Compound	Symmetry	Functional	Atomic volume [Å³ per atom]
Ca<sub>2</sub>Yb<sub>2</sub>Sb<sub>2</sub>O	No. 139	r²SCAN+rVV10	25
Li<sub>2</sub>Ni<sub>3</sub>O<sub>6</sub>	No. 12	r²SCANh	9